elementary step Cu(acac)2* + H* → Cu(acac)* + acacH* over Cu(111), Hacac: acetylacetone (enol), acac: acetylacetonate / r2SCAN+rVV10//rev-vdW-DF2 (remark: this method puts whole depositions too far uphill) / reaction energy (each species adsorbed separately) 0.23 eV
amorphous SiO2 with 4.1 OH per nm², reaction [C2H3O2]* + Ru(EtCp)(dmpd) → dmpd* + [C2H3O2]Ru(EtCp)* (Ru(EtCp)(dmpd) = (2,4-dimethylpentadienyl)(ethylcyclopentadienyl)ruthenium) at a full inhibitor layer of acetic acid (bound by AcOH + OH* → C2H3O2* + H2O; 3.4 per nm²), 1.45 nm² cell, gas at 10 Pa / transition-state theory on ωB97M-V//r2SCAN+rVV10 (remark: not checked against measurements; a higher saddle may lie on the way; crowded by its periodic images; from a constrained structure, not a true saddle; one patch of a glass that a learned potential made; the slab has a lower form; with estimated vibrations) / log10 of the net rate per site in s⁻¹, ignoring competing reactions (150 °C) -27.7 / log10 of the net rate per site in s⁻¹, ignoring competing reactions (250 °C) -22.7 / log10 of the net rate per site in s⁻¹, ignoring competing reactions (350 °C) -19.3
unimolecular decomposition RuO2I⁻ → O + RuOI⁻ in vacuum / ωB97M-V//ωB97X-D3(BJ) (remark: not checked against measurements; unsure, as CCSD(T) disagrees) / dissociation energy at 0 K 5.60 eV
Rh [Fm-3m], in biaxial tension in (110), equal strains in the plane, free along its normal / r²SCAN (remark: run without spin, though a magnetic state lies lower at the highest stress; past the first instability in r2SCAN) / strain energy (at 10% biaxial strain) 371.2 meV/atom / strain energy (at 12% biaxial strain) 499.9 meV/atom / strain energy (at 14% biaxial strain) 634.9 meV/atom / strain energy (at 16% biaxial strain) 771.6 meV/atom / strain energy (at 18% biaxial strain) 905.3 meV/atom
bare (0001) face of ruthenium, RuO4 adsorbed on a full inhibitor layer of isopropanol (bound by iPrOH → C3H7O* + ½ H2; 3.8 per nm²), less one molecule per cell,, 1.57 nm² cell, gas at 10 Pa / transition-state theory on rev-vdW-DF2//r2SCAN+rVV10 (remark: not checked against measurements; with estimated vibrations) / log10 of the equilibrium fractional coverage by the intact molecule, ignoring reactions (250 °C) 0.0
SiCl2 on clean RuAl(110), coverage 1.00 per nm², intact / r2SCAN+rVV10 (remark: this method missed its lab check; at best metastable, as a reacted form is lower in r2SCAN+rVV10) / adsorption energy (negative if bound) -3.69 eV
amorphous Ta2O5 surface with an OH density of 4.7 nm⁻², reaction O-H* + Hf(NMe2)4 → O-Hf(NMe2)3* + HNMe2 (Hf(NMe2)4 = tetrakis(dimethylamido)hafnium) at a full inhibitor layer of (dimethylamino)trimethylsilane (bound by SiMe3(NMe2) + H* → SiC3H9* + C2H7N; 3.9 per nm²), less one molecule per cell,, 1.27 nm² cell, gas at 10 Pa / transition-state theory on r2SCAN+rVV10 (remark: not checked against measurements; an unconfirmed saddle; one patch of a glass that a learned potential made; the slab has a lower form; with estimated vibrations) / Arrhenius activation energy of the reaction from the adsorbed state (250 °C) 0.26 eV / log10 of the prefactor of the reaction from the adsorbed state in s⁻¹ (250 °C) 9.7 / log10 of the rate constant of the reaction from the adsorbed state in s⁻¹ (250 °C) 7.2 / log10 of the reverse rate constant in s⁻¹ (250 °C) 10.2 / log10 of the reaction probability per collision (250 °C) -7.2
amorphous InGaZnO4 (cooled at 3 K/ps), O atom (bonded to 1 In, 1 Ga and 2 Zn; 2.88 Å from the defect) at an O vacancy (charge +2; the missing O was bonded to 1 In, 2 Ga and 1 Zn; nearest metals In at 2.2 Å, Zn at 2.4 Å, Ga at 2.5 Å, Ga at 2.8 Å and In at 3.1 Å) / LAK on r2SCAN geometries (remark: such values missed their lab check; a learned potential made the glass) / quadrupole coupling C_Q of ¹⁷O -1.58 MHz
interstitial O at the 180° domain wall on (010) in polar orthorhombic (Pca21) Hf0.5Zr0.5O2, with the tetragonal pattern reversed and the polar layers in register, which is locally Pbca, cations ordered in planes that alternate along c, charge -2, defect at (0.5, 0, 1) of the non-polar parent's cell, one defect per 53 Å² of wall / LDA on r2SCAN+rVV10 geometries (remark: not checked against measurements; the defect partly reverses its neighbours; the defect changes its form as the wall passes; a layer can be half reversed, so the wall's places are only nominal; the extra O can hold its layer partly reversed; uncorrected for its images' field, which can attract the wall) / binding energy to the wall (positive if they attract) 0.020 eV
(Na, In)-codoped w-ZnO with Na on 4.17% and In on 4.17% of cation sites, stress-free, one quasi-random Zn44Na2In2O48 cell / GGA-PBEsol (remark: not checked against measurements) / lattice constant a 3.258 Å / lattice constant c 5.235 Å
tetragonal ZrO2, Cr_i / r²SCAN (remark: this charge state isn't settled) / Bader charge of the Cr atom (defect charge 0) 0.98 e
aqueous cleavage of the Ti-N bond of Ti(NH2)3-NHTi(NH2)3 (a cluster model of a nitrogen-rich nitride of Ti) by H2O2 (keeping its O-O bond), 3 further explicit waters, etchant at 1 mol/L, an alternative to the lowest path found, a path on which the metal first binds the new group / ωB97M-V/C-PCM//B3LYP-D4 (remark: this method missed its lab check; the metal has fewer neighbors than in many solids, so may react far more easily than its film; the metal may hold too few waters; ωB97M-V's barriers on metals are below measured ones; forms with a further bridge, which can be much lower, were left out) / Gibbs energy barrier at 25 °C (largest rise from the reactants or any minimum reached first) 27.8 kJ/mol